DFT results

Q: What does r²SCAN+D3(BJ)-ATM give for a neutral gallium vacancy defect (VGa) in Al2 Ga1 Pt4 Y1 (R-3m) (32-atom supercell, referenced to the pure elements) (remark: doubtful: it includes the strain energy of another functional's geometry)?
A: The E_f is 1.33 eV.

Task: estimate the LDA+SOC result for a substitutional lead impurity at the gallium site (PbGa) in Al1 As4 Ga2 In1 (I-42m) (1 of 10 replaced).
Answer: calculated HOMO-LUMO energy gap ΔEHL 0.000 eV

Task: estimate the r2SCAN result for a neutral bromine vacancy defect (VBr) (site 1 of 2) in Br6 K2 Sn1 Sr1 (R3) (30-atom supercell, referenced to the pure elements).
Answer: E_f 3.45 eV

Task: estimate the PBEsol result for a substitutional arsenic impurity at the tellurium site (AsTe) (next to 4 Pb and 2 Sn) in Pb1 S1 Sn1 Te1 (P-1) (1 of 8 replaced) (remark: doubtful).
Answer: energy of substitution 0.76 eV

Q: What does PBEsol give for the (100) surface of Mg7In2Ga2 (C2/m) (6.8 Å film)?
A: The surface energy is 0.76 J/m2.

Q: What does PBEsol give for a (100)-oriented surface of Ag2 Al2 Ba1 (I4/mmm) (4.4 Å thick layer)?
A: The vacuum work function is 2.98 eV.

Task: estimate the TM result for Al4 Cu1 Ni1 Rh6 (I4/mmm).
Answer: calculated band-gap energy 0.00 eV

Task: estimate the r2SCAN result for a neutral arsenic vacancy defect (VAs) in As1 P1 Sb2 Zr4 (P-3m1) (32 atoms per supercell).
Answer: avg. 1NN radial relaxation around the defect (+ outward, − inward) -0.019 Å and largest displacement magnitude among host-lattice atoms 0.074 Å

Q: What does SCAN+rVV10 give for a sheet of Hf2TaSe4Te2 (C2/m) (1 layer) (remark: doubtful: it includes the strain energy of another functional's geometry)?
A: The ΔEf is -0.94 eV per atom.

Task: estimate the HSE06 result for a (110)-oriented surface of Al1 Pd4 Sc5 (P4/mmm) (7.0 Å thick layer).
Answer: calculated band-gap energy 0.00 eV

Q: What does HSEsol+SOC give for Sc6Te5 (C2/m)?
A: The DOS within ~0.4 eV of EF is 0.667 states/eV per atom.

Q: What does HSE06 give for a substitutional calcium impurity at the vanadium site (Ca_{V}) in Co1 V3 (Pm-3n) (1 of 24 replaced)?
A: The energy of substitution is 4.81 eV.

Task: estimate the LDA result for a free-standing 2D crystal of Al3 B5 N5 P3 (Cm) (1-layer-thick film) (remark: doubtful).
Answer: E_vac − E_VBM 5.04 eV

Task: estimate the MACE-MPA-0 (machine-learned potential) result for a neutral B interstitial in Ag9Cu (Pmmm) (40-atom cell, Cu-rich).
Answer: E_f 1.56 eV

Q: What does HISS give for a (010)-oriented film of Co5 Cu1 Pt6 (t_film ≈ 11 Å, surface ∥ parent {110}_tet) (remark: doubtful: the run may have ended in a false, metastable or unconverged electronic or spin state)?
A: The DOS within ~0.2 eV of EF is 0.233 states/eV per atom and the electron spin polarization in an energy window around EF is -16.28 %.

Q: What does r2SCAN give for a (100)-oriented surface of Ag2 Bi2 Sr1 (P4/nmm) (4.7 Å thick layer)?
A: The surface energy is 0.50 J/m2.